DFT results

formula	symmetry	case	functional	remark	result
diamond cubic Si	Fd-3m, cubic	B(Si)–Au(Si) pair, 0 charge state, S = 1, near-C1 symmetry	PBEsol on HSE06 geometries	the ground state is unsure	net spin on all the Au atoms 0.26 electrons; net spin on all the B atoms 0.24 electrons; net spin on all the Si atoms 1.49 electrons
quartz (SiO2)	P3_221, trigonal	Au(Si) defect, q = 0, S = 1/2, approximately C1 symmetry	DD-PBE0 on HSE06 geometries	-	net spin on all the Au atoms 0.27 electrons; net spin on all the O atoms 0.74 electrons; net spin on all the Si atoms -0.01 electrons